bare W(110), bis(cyclopentadienyl)dimethylhafnium adsorbed on a full inhibitor layer of butanal (bound by butanal → C4H7O* + ½ H2; 4.0 per nm²), less one molecule per cell,, 1.48 nm² cell
functional: transition-state theory on optB88-vdW//r2SCAN+rVV10
remark: not checked against measurements; with estimated vibrations
activation energy for molecular desorption from the Arrhenius equation at 250 °C: 0.94 eV
log10 of the molecular desorption rate constant in s⁻¹ at 150 °C: 6.6
log10 of the molecular desorption rate constant in s⁻¹ at 250 °C: 8.8
log10 of the molecular desorption rate constant in s⁻¹ at 350 °C: 10.2

bare Mo(110), TaCl5 adsorbed on a full inhibitor layer of (dimethylamino)trimethylsilane (bound by SiMe3(NMe2) → SiC5H14N* + ½ H2; 2.0 per nm²), less one molecule per cell,, 1.54 nm² cell
functional: transition-state theory on optB88-vdW//r2SCAN+rVV10
remark: not checked against measurements; with estimated vibrations
activation energy for molecular desorption from the Arrhenius equation at 400 °C: 4.32 eV
log10 of the molecular desorption rate constant in s⁻¹ at 250 °C: -24.0
log10 of the molecular desorption rate constant in s⁻¹ at 400 °C: -14.7
log10 of the molecular desorption rate constant in s⁻¹ at 550 °C: -8.9

clean (0001) facet of Ru, AlCl3 adsorbed on a full inhibitor layer of butanethiol (bound by BuSH → C4H9S* + ½ H2; 5.7 per nm²), less one molecule per cell,, 1.57 nm² supercell
functional: transition-state theory on r2SCAN+rVV10
remark: not checked against measurements; with estimated vibrations
activation energy for molecular desorption from the Arrhenius equation at 250 °C: 2.15 eV
log10 of the prefactor of molecular desorption in s⁻¹ at 250 °C: 17.1
log10 of the molecular desorption rate constant in s⁻¹ at 150 °C: -8.6
log10 of the molecular desorption rate constant in s⁻¹ at 250 °C: -3.7
log10 of the molecular desorption rate constant in s⁻¹ at 350 °C: -0.3

hydroxylated m-ZrO$_{2}$($\bar{1}$11) with 4.5 bridging OH/nm², bis(ethylcyclopentadienyl)ruthenium adsorbed on a full inhibitor layer of aniline (bound by aniline + OH* → C6H6N* + H2O; 2.3 per nm²), less one molecule per cell,, 1.33 nm² supercell
functional: transition-state theory on r2SCAN+rVV10
remark: not checked against measurements; with estimated vibrations
activation energy for molecular desorption from the Arrhenius equation at 250 °C: 1.08 eV
log10 of the prefactor of molecular desorption in s⁻¹ at 250 °C: 18.2
log10 of the molecular desorption rate constant in s⁻¹ at 150 °C: 5.3
log10 of the molecular desorption rate constant in s⁻¹ at 250 °C: 7.8
log10 of the molecular desorption rate constant in s⁻¹ at 350 °C: 9.5

methylated amorphous SiO2 (a model of SiOCH), with 2.8 Si-CH3 and 1.4 OH per nm², (tert-butyl)phosphine adsorbed, 1.45 nm² cell
functional: transition-state theory on ωB97M-V//r2SCAN+rVV10
remark: not checked against measurements; one patch of a glass that a learned potential made; the slab may have a lower form
activation energy for molecular desorption from the Arrhenius equation at 250 °C: 0.56 eV
log10 of the molecular desorption rate constant in s⁻¹ at 150 °C: 10.0
log10 of the molecular desorption rate constant in s⁻¹ at 250 °C: 11.3
log10 of the molecular desorption rate constant in s⁻¹ at 350 °C: 12.1
log10 of the molecular desorption rate constant in s⁻¹ at 450 °C: 12.7

amorphous HfO2 with 6.7 OH per nm², trimethylindium adsorbed, 1.19 nm² cell
functional: transition-state theory on HSE06-D3(BJ)//r2SCAN+rVV10
remark: not checked against measurements; one patch of a glass that a learned potential made
activation energy for molecular desorption from the Arrhenius equation at 250 °C: 1.27 eV
log10 of the molecular desorption rate constant in s⁻¹ at 150 °C: 3.1
log10 of the molecular desorption rate constant in s⁻¹ at 250 °C: 6.0
log10 of the molecular desorption rate constant in s⁻¹ at 350 °C: 8.0
log10 of the molecular desorption rate constant in s⁻¹ at 450 °C: 9.4

amorphous Si3N4 with 4.3 NH2 and 4.3 NH per nm², dicarbonyl(cyclopentadienyl)cobalt adsorbed, 1.16 nm² cell
functional: transition-state theory on optB88-vdW//r2SCAN+rVV10
remark: not checked against measurements; one patch of a glass that a learned potential made; the slab has a lower form
activation energy for molecular desorption from the Arrhenius equation at 250 °C: 0.70 eV
log10 of the molecular desorption rate constant in s⁻¹ at 150 °C: 8.6
log10 of the molecular desorption rate constant in s⁻¹ at 250 °C: 10.3
log10 of the molecular desorption rate constant in s⁻¹ at 350 °C: 11.3
log10 of the molecular desorption rate constant in s⁻¹ at 450 °C: 12.1

non-crystalline Ta$_{2}$O$_{5}$ with 4.7 surface OH groups per square nanometer, methoxo(methyl)bis(methylcyclopentadienyl)hafnium adsorbed, 1.27 nm² supercell
functional: transition-state theory on HSE06-D3(BJ)//r2SCAN+rVV10
remark: not checked against measurements; one patch of a glass that a learned potential made; the adsorbed molecule has a nearly broken bond; the slab has a lower form
activation energy for molecular desorption from the Arrhenius equation at 250 °C: 1.96 eV
log10 of the molecular desorption rate constant in s⁻¹ at 150 °C: -1.6
log10 of the molecular desorption rate constant in s⁻¹ at 250 °C: 2.9
log10 of the molecular desorption rate constant in s⁻¹ at 350 °C: 5.9
log10 of the molecular desorption rate constant in s⁻¹ at 450 °C: 8.1

AlN(0001), with NH2 on three in four of the top Al atoms and NH3 on the rest, bis(ethylcyclopentadienyl)ruthenium adsorbed, 1.00 nm² cell
functional: transition-state theory on optB88-vdW//r2SCAN+rVV10
remark: not checked against measurements; crowded by its periodic images; the polar slab has an unscreened field
activation energy for molecular desorption from the Arrhenius equation at 250 °C: 0.90 eV
log10 of the molecular desorption rate constant in s⁻¹ at 150 °C: 6.6
log10 of the molecular desorption rate constant in s⁻¹ at 250 °C: 8.7
log10 of the molecular desorption rate constant in s⁻¹ at 350 °C: 10.0
log10 of the molecular desorption rate constant in s⁻¹ at 450 °C: 11.0

clean (111) facet of Rh, H2 adsorbed, 0.99 nm² supercell
functional: transition-state theory on rev-vdW-DF2//r2SCAN+rVV10
remark: this method missed its lab check on desorption; its electronic state is in doubt; r2SCAN+rVV10's magnetism here may be an artefact; the adsorbed molecule has a nearly broken bond
activation energy for molecular desorption from the Arrhenius equation at 250 °C: 0.41 eV
log10 of the molecular desorption rate constant in s⁻¹ at 150 °C: 9.2
log10 of the molecular desorption rate constant in s⁻¹ at 250 °C: 10.2
log10 of the molecular desorption rate constant in s⁻¹ at 350 °C: 10.8
log10 of the molecular desorption rate constant in s⁻¹ at 450 °C: 11.2

non-crystalline Al$_{2}$O$_{3}$ with 7.2 surface OH groups per square nanometer, SiHCl3 adsorbed, 1.11 nm² supercell
functional: transition-state theory on HSE06-D3(BJ)//r2SCAN+rVV10
remark: not checked against measurements; includes a surface proton's move; one patch of a glass that a learned potential made; the slab has a lower form
activation energy for molecular desorption from the Arrhenius equation at 250 °C: 1.05 eV
log10 of the molecular desorption rate constant in s⁻¹ at 150 °C: 5.1
log10 of the molecular desorption rate constant in s⁻¹ at 250 °C: 7.5
log10 of the molecular desorption rate constant in s⁻¹ at 350 °C: 9.1
log10 of the molecular desorption rate constant in s⁻¹ at 450 °C: 10.2

amorphous WO$_{3}$ with 4.1 × 10¹⁴ OH/cm² (model of W native oxide), HfCl4 adsorbed on a full inhibitor layer of acetic acid (bound by AcOH + OH* → C2H3O2* + H2O; 3.4 per nm²), 1.46 nm² supercell
functional: transition-state theory on r2SCAN+rVV10
remark: not checked against measurements; one patch of a glass that a learned potential made; with estimated vibrations
activation energy for molecular desorption from the Arrhenius equation at 250 °C: 1.39 eV
log10 of the prefactor of molecular desorption in s⁻¹ at 250 °C: 18.3
log10 of the molecular desorption rate constant in s⁻¹ at 150 °C: 1.7
log10 of the molecular desorption rate constant in s⁻¹ at 250 °C: 4.9
log10 of the molecular desorption rate constant in s⁻¹ at 350 °C: 7.0

clean (111) facet of Cu, RuO4 adsorbed on a full inhibitor layer of ethanethiol (bound by EtSH → C2H5S* + ½ H2; 6.1 per nm²), 1.48 nm² supercell
functional: transition-state theory on rev-vdW-DF2//r2SCAN+rVV10
remark: not checked against measurements; each molecule is taken to wait as the bound ion; the adsorbed precursor is ionized, so this holds only at about one per cell; with estimated vibrations
activation energy for molecular desorption from the Arrhenius equation at 250 °C: 0.74 eV
log10 of the molecular desorption rate constant in s⁻¹ at 150 °C: 6.5
log10 of the molecular desorption rate constant in s⁻¹ at 250 °C: 8.3
log10 of the molecular desorption rate constant in s⁻¹ at 350 °C: 9.4

bare TiN(100), RuO4 adsorbed on a full inhibitor layer of trichloro(propyl)silane (bound by Si(nPr)Cl3 → SiC3H7Cl2* + Cl*; 1.7 per nm²), 1.78 nm² cell
functional: transition-state theory on optB88-vdW//r2SCAN+rVV10
remark: not checked against measurements; its electronic state is in doubt; with estimated vibrations
activation energy for molecular desorption from the Arrhenius equation at 250 °C: 5.45 eV
log10 of the molecular desorption rate constant in s⁻¹ at 150 °C: -47.2
log10 of the molecular desorption rate constant in s⁻¹ at 250 °C: -34.7
log10 of the molecular desorption rate constant in s⁻¹ at 350 °C: -26.3

Cu2O(100) with 5.6 bridging OH per nm² (a model of copper's native oxide), tricarbonyl(trimethylenemethane)ruthenium adsorbed, 1.43 nm² cell
functional: transition-state theory on rev-vdW-DF2//r2SCAN+rVV10
remark: not checked against measurements
activation energy for molecular desorption from the Arrhenius equation at 250 °C: 0.45 eV
log10 of the molecular desorption rate constant in s⁻¹ at 150 °C: 11.6
log10 of the molecular desorption rate constant in s⁻¹ at 250 °C: 12.6

clean (111) facet of Pt, MoO2Cl2 adsorbed on a full inhibitor layer of (dimethylamino)trimethylsilane (bound by SiMe3(NMe2) → SiC5H14N* + ½ H2; 1.8 per nm²), less one molecule per cell,, 1.67 nm² supercell
functional: transition-state theory on optB88-vdW//r2SCAN+rVV10
remark: not checked against measurements; with estimated vibrations
activation energy for molecular desorption from the Arrhenius equation at 400 °C: 1.10 eV
log10 of the molecular desorption rate constant in s⁻¹ at 250 °C: 6.7
log10 of the molecular desorption rate constant in s⁻¹ at 400 °C: 9.1
log10 of the molecular desorption rate constant in s⁻¹ at 550 °C: 10.6